Computed values

Compound & Case & Theory & Effective coordination number of cadmium & Average bond length of Cd [Å] & Effective coordination number of hafnium & Average bond length of Hf [Å] & Effective coordination number of zirconium & Average bond length of Zr [Å] \\
\hline
Cd-doped m-Hf$_{0.5}$Zr$_{0.5}$O$_2$ (P21/c), 3.12 cat% Cd, with 1.56% compensating O vacancies & stress-free, one quasi-random Zr16Hf15CdO63 cell & r2SCAN+rVV10 & 5.6 & 2.253 & 6.7 & 2.124 & 6.6 & 2.138 \\